Simulation summary

We ran r²SCAN on Zr2TaPt [#123] and found that its reflectance (450 nm) is 55 %, its reflectance (550 nm) is 62 %, its reflectance (633 nm) is 64 % and its reflectance (650 nm) is 65 %.
When Ag5GaAl2 [Pbam] is calculated with r²SCAN, the reflectance (450 nm) is 72 %, the reflectance (550 nm) is 72 %, the reflectance (633 nm) is 74 % and the reflectance (650 nm) is 74 %.
When SrRu2Ge3 [#63] is calculated with r²SCAN, the reflectance (450 nm) is 41 %, the reflectance (550 nm) is 45 %, the reflectance (633 nm) is 50 % and the reflectance (650 nm) is 51 %.
We ran r²SCAN on Rh2Ir [#71] and found that its reflectance (450 nm) is 77 %, its reflectance (550 nm) is 81 %, its reflectance (633 nm) is 80 % and its reflectance (650 nm) is 80 %.
We ran r²SCAN on TiMoNi6 [#25] and found that its reflectance (450 nm) is 64 %, its reflectance (550 nm) is 61 %, its reflectance (633 nm) is 62 % and its reflectance (650 nm) is 62 %.
We ran r²SCAN on Sc2CoPd [#225] and found that its reflectance (450 nm) is 42 %, its reflectance (550 nm) is 47 %, its reflectance (633 nm) is 54 % and its reflectance (650 nm) is 56 %.
We ran r²SCAN on W2Ni21B6 [Fm-3m] and found that its reflectance (450 nm) is 53 %, its reflectance (550 nm) is 56 %, its reflectance (633 nm) is 60 % and its reflectance (650 nm) is 60 %.
We ran r²SCAN on Y2ScCu4Ge4 [#71] and found that its reflectance (450 nm) is 47 %, its reflectance (550 nm) is 46 %, its reflectance (633 nm) is 50 % and its reflectance (650 nm) is 51 %.